1. GeSi2 [Imm2], (010) surface, 17.7 Å film, hydrogen-capped: PBE+rVV10L IP 4.54 eV
2. monoclinic ordered GeS0.5Te0.5 [Cm]: PBEsol V/N 22.6 Å³ per atom
3. monoclinic ordered Hf0.5Zr0.5S2 [P2_1/m], two-dimensional crystal, 2 monolayers: HSE06@PBE electron affinity χ 4.86 eV
4. (010)-oriented monoclinic Ge1 N4 Si2 surface [P2_1/m], 4.4 Å slab: HSE06@PBE IP 6.72 eV
5. CsCl-type LiAg [Pm-3m]: LDA density of states within about 0.2 eV of the Fermi energy 0.297 states/eV per atom, average band velocity magnitude at EF 9.996 10⁵ m/s
6. monoclinic ordered Na2Se2.5S0.5 [Cm]: r2SCAN V/N 24.3 Å³ per atom
7. hexagonal As1 Au1 Ca1 [P6_3/mmc], La atom occupying a Ca lattice site (La(Ca)), 12.5% La substitution: PBEsol (remark: doubtful) net spin magnetisation per cell 0.172 Bohr magnetons, largest atomic spin magnetic moment 0.021 Bohr magnetons
8. monoclinic C5 Ta3 W3 [Cm]: PET-MAD-S 1.6 (machine-learned potential) E_form -0.32 eV/atom
9. tetragonal Co1 Fe3 [P4/mmm]: PBE spin polarisation of the electronic states near the Fermi level -13.36 %, largest atomic spin magnetic moment 2.668 Bohr magnetons
10. monoclinic ordered Mg0.75Cd0.25F2 [P2/m], neutral Mg vacancy (V(Mg)) (site 2 of 2), 24-site supercell: r2SCAN net spin magnetisation per cell 1.996 Bohr magnetons, largest atomic spin magnetic moment 0.423 Bohr magnetons
11. tetragonal HfO2: SevenNet-l3i5+D3(BJ) (machine-learned potential) E_form -3.58 eV/atom [measured: HfO2 (monoclinic, P21/c): formation enthalpy -1144.7 kJ/mol (298 K)]
12. rhombohedral C5 Hf4 W1 [R-3m], neutral Hf vacancy (V(Hf)) (site 1 of 2), 30-site supercell: PBEsol density of states within about 0.4 eV of the Fermi energy 0.281 states/eV per atom
13. TiS [P-6m2], (11-20) surface, 11.2 Å film: r2SCAN work function 3.49 eV
14. CuP2 [P21/c], (001) surface, 13.9 Å film: PBE mean nearest-neighbour distance 2.224 Å, film thickness measured between the outermost atomic centers 12.84 Å, shortest interatomic distance 2.159 Å
15. hexagonal FeSe [P63/mmc], (10-10) surface, 13.3 Å film: PBE mean nearest-neighbour distance 2.456 Å, film thickness measured between the outermost atomic centers 12.34 Å, shortest interatomic distance 2.274 Å
16. (11-20)-oriented ilmenite-type NaBiO3 surface, 5.6 Å slab: r2SCAN+rVV10 IP 6.89 eV
17. orthorhombic N2 Sc1 Y1 [Pmmn], neutral N vacancy (V(N)) (next to 4 Sc and 2 Y), 32-site supercell: LDA theoretical occupied-unoccupied gap 0.000 eV
18. hexagonal Hf1 N1 [P6_3/mmc], with -3% equibiaxial strain applied parallel to (0001): PBEsol density of states within about 0.4 eV of the Fermi energy 0.255 states/eV per atom
19. rhombohedral In1 O4 Sc1 Zn1 [R3m]: PBEsol E_form -2.23 eV/atom
20. (100)-oriented tetragonal Pb4 Se5 Sn1 surface [I4/mmm], 8.6 Å slab: PBE (remark: doubtful: it includes the strain energy of another functional's geometry) surface energy σ 0.31 J m-2
21. (001)-oriented TiO2-II surface [Pbcn], 4.9 Å slab: LDA (remark: doubtful: it includes the strain energy of another functional's geometry) surface energy σ 1.27 J m-2 [measured: TiO2 (rutile, P42/mnm): mean surface energy 2.2 J/m² (calorimetry)]
22. 1T-PtSSe, two-dimensional crystal, 2 monolayers: rev-vdW-DF2 theoretical smallest valence-to-conduction band gap at the same k-point 0.899 eV
23. (100)-oriented orthorhombic Ga1 Sb1 Ti1 surface [Fdd2], 3.9 Å slab: PBEsol mean nearest-neighbour distance 2.606 Å, film thickness measured between the outermost atomic centers 3.310 Å, shortest interatomic distance 2.485 Å
24. lautite (CuAsS) [Pnma], Al atom occupying an As lattice site (Al(As)), site fraction 1/8: r2SCAN+D3(BJ) (remark: doubtful: it includes the strain energy of another functional's geometry) substitution energy -0.50 eV
25. Fe2SSe [P4mm], sheet, 2 layers: rev-vdW-DF2 (remark: doubtful) cleavage energy Ecl 0.41 J m-2
26. Nb1 S4 W1, neutral S vacancy (V(S)) (next to 1 Nb and 2 W) in a sheet, 36-atom cell, μi = μi(pure element): PBEsol E_form 2.96 eV
27. rhombohedral Bi2 Ge1 Te4 [R3m], two-dimensional crystal, 2 monolayers: r2SCAN+rVV10 (remark: doubtful: so small a gap may close between the k-points) theoretical band gap 0.09 eV [measured: bulk Bi2 Ge1 Te4 (R-3m): band gap 0.23 eV]
28. rhombohedral Bi2 Te3 [R-3m], two-dimensional crystal, layer count 1: r2SCAN+D3(BJ) (remark: doubtful: it includes the strain energy of another functional's geometry) E_form -0.20 eV/atom
29. Ru, (001) film, about 9 Å thick, with Pt for the outermost Ru: PBE work function 5.34 eV
30. orthorhombic Ag7 Au2 In3 [Amm2]: PBE V/N 19.7 Å³ per atom
31. trigonal ordered Ge2.5Si0.5C [P3m1]: PET-OMAD-S (machine-learned potential) E_form 0.47 eV/atom
32. (001)-oriented tetragonal Ge1 Li1 surface [I4_1/amd], 11.4 Å slab: PET-OMat-S (machine-learned potential) surface energy σ 0.40 J m-2